Task: estimate the r2SCAN result for cubic Ag1 Al1 Au1 Sc1 in No. 216.
Answer: C11 137 GPa, C12 109 GPa and C44 53.0 GPa

Q: What does r2SCAN+rVV10 give for monoclinic Ni1 Te1 Y3 in No. 12?
A: The C11 is 95.2 GPa, the C12 is 47.0 GPa, the C13 is 44.9 GPa, the C22 is 91.2 GPa, the C23 is 32.7 GPa and the C33 is 108 GPa.